First-principles data

Calculations on the gas-phase dissociation AlH2(iBu)⁻ → AlH(iBu) + H⁻ with ωB97M-V//ωB97X-D3(BJ) (remark: not checked against measurements) yield a dissociation energy D_0 of 3.02 eV. With PBEsol, we obtain for polar orthorhombic (Pca21) ZrO2 ((011) film at -2% biaxial strain) (remark: not checked against measurements) a one third of the trace of the static dielectric tensor at fixed strain of 25.2, a static dielectric constant normal to the film at fixed strain of 27.2, a one third of the trace of the optical dielectric tensor of 5.53, an εaa(0) at fixed strain, a being the long axis of 21.3, a static relative permittivity εr along the b axis at constant strain of 27.7 and a static dielectric constant along the polar c axis at fixed strain of 26.7.